Computed values

Crystal  Symmetry  System  Method  Remark  Substitutional energy [eV]
GaAl2  P-3m1  B replacing Ga (B_{Ga}), 1 of 9 replaced  GGA-PBEsol  doubtful  2.19
lithium zinc thiophosphate  I-4  Si replacing P (Si_{P}), 1 of 5 replaced  MACE-MPA-0+D3(BJ) (machine-learned potential)  -  -0.80
Ge5Si3  P1  As substituting for Si (site 3 of 3), 1 in 12  optB86b-vdW  doubtful: it includes the strain energy of another functional's geometry  0.63
WCuAl4  Cmme  Ni replacing Cu (Ni_{Cu}), 1 of 6 replaced  GGA-PBEsol  -  -0.93
ordered Mg0.5Zn0.5Cl2  C2/m  In replacing Mg (In_{Mg}), biaxial ε∥ = +1.6% in (100) (parent hex. {0001}), 1/6 substitution  PBE+D3(BJ)  -  3.56
Cd5HgS6  Pm  Al replacing Cd (Al_{Cd}) (site 1 of 5), 1 of 10 replaced  r²SCAN  -  -0.29
hexagonal lanthanum oxide  -  Cl replacing O (Cl_{O}) (4-fold site), 1 of 18 replaced  GGA-PBE  -  4.60
TaWMoN3  R3  Pb replacing W (Pb_{W}), +0.75% biaxial strain in the (0001) plane, 1/4 doping  GGA-PBEsol  doubtful: it includes the strain energy of another functional's geometry  4.00
In2GaP3  P3m1  Cd substituting for In (site 2 of 2), 1 in 8  WC  doubtful: it includes the strain energy of another functional's geometry  0.91
MoSSe  R3m  Br replacing S (Br_{S}), 1 in every 12, with -3% equibiaxial strain parallel to (0001) in the ordered crystal's frame  PBE+D3(BJ)  -  1.51
HfMoAs4  Cm  Sb replacing As (Sb_{As}) (next to 3 As, 2 Hf and 3 Mo), 1 of 24 replaced  PW91  doubtful: it includes the strain energy of another functional's geometry  0.55
infinite-layer CaCuO2  -  Y replacing Ca (Y_{Ca}), 1 of 8 replaced  MACE-MPA-0 (machine-learned potential)  -  -1.98
CdZn2Se3  P3m1  Cl replacing Se (Cl_{Se}) (next to 3 Cd and 1 Zn), 1 of 12 replaced  GGA-PBE  doubtful: it includes the strain energy of another functional's geometry  0.43
molybdenum dinitride  P6_3/mmc  vanadium replacing Mo, 1 of 8 replaced  GGA-PBEsol  -  -0.41
Mg3SeTe2  Imm2  Li replacing Mg (Li_{Mg}) (next to 1 Se and 3 Te), 1 of 15 replaced  GGA-PBE  doubtful: it includes the strain energy of another functional's geometry  0.98
body-centered cubic molybdenum  -  substitutional Mn dopant (Mn_{Mo}), 1 of 32 replaced  GGA-PBE  -  0.41
SrCu2S2  I4/mmm  N replacing S (N_{S}), 1 of 10 replaced  GGA-PBEsol  -  3.25
TiMoN2  P-3m1  B replacing N (B_{N}), 1 of 18 replaced  GGA-PBE  doubtful: it includes the strain energy of another functional's geometry  2.63
In6P3SbAs2  P31m  C replacing P (C_{P}), 1 of 9 replaced  GGA-PBEsol  -  3.11
Hf2CN  P-3m1  Ti replacing Hf (Ti_{Hf}), 1 of 18 replaced  MACE-MPA-0 (machine-learned potential)  -  0.46
NbSnS3Se  Cm  As substituting for S (site 5 of 6), 1 in 18  rVV10  -  1.88
YLuTa2O8  C2  W replacing Ta (W_{Ta}) (site 1 of 2), 1 of 4 replaced  SCAN  doubtful: it includes the strain energy of another functional's geometry  3.82
Mg4GeSnO8  P3m1  Zn substituting for Mg (site 2 of 2), 1 in 8  MACE-MPA-0+D3(BJ) (machine-learned potential)  -  3.10
ordered Ga0.4Al0.6  C2/m  Zn replacing Ga (Zn_{Ga}), 1 of 12 replaced  r2SCAN+D3(BJ)-ATM  doubtful: it includes the strain energy of another functional's geometry  -0.05
TlAlPAs  R3m  Cd replacing Tl (Cd_{Tl}) (next to 1 As and 3 P), 1 of 8 replaced  GGA-PBE  -  -0.38
ordered Ga0.5Al0.5N  Cm  Ge replacing Ga (Ge_{Ga}) (site 1 of 3), 1 of 9 replaced  GGA-PBEsol  -  2.59
Al2Ir  P4/mmm  Ag substituting for Ir, 1 in 8  SevenNet-l3i5 (machine-learned potential)  -  2.39
TaNb3Sb4  Cm  Zr substituting for Nb (site 2 of 4), 1 in 12  PET-MAD-S 1.6+D3(BJ) (machine-learned potential)  -  -1.15
HfZr2CN2  P-3m1  Si replacing C (Si_{C}), 1 of 4 replaced  MACE-MPA-0 (machine-learned potential)  -  3.37
zirconium trialuminide  C2/m  Ta replacing Zr (Ta_{Zr}), 1 of 8 replaced  SevenNet-0 (machine-learned potential)  -  0.59
PdBi  P63/mmc  Pb substituting for Bi, 1 in 16  PET-OMAD-S (machine-learned potential)  -  0.16
Ge2Si  I-4m2  Bi replacing Ge (Bi_{Ge}) (next to 4 Ge), 1 of 20 replaced  r²SCAN  -  1.58